Simulation summary

- TbY3V4O16 in C222: r²SCAN energy of formation -3.3 eV per atom